When WF6 adsorbed on a full inhibitor layer of bis(dimethylamino)dimethylsilane (bound by SiMe2(NMe2)2 + H* → SiC4H12N* + C2H7N; 2.1 per nm²), less one molecule per cell, on amorphous SiO$_2$ surface with an OH density of 4.1 nm⁻² (lateral cell area: 1.45 nm²) is calculated with HSE06-D3(BJ)//r2SCAN+rVV10 (remark: not checked against measurements; one patch of a glass that a learned potential made; the reference layer relaxed to a lower form; the slab has a lower form), the E$_{ads}$ of the molecule (negative = bound) is -0.53 eV.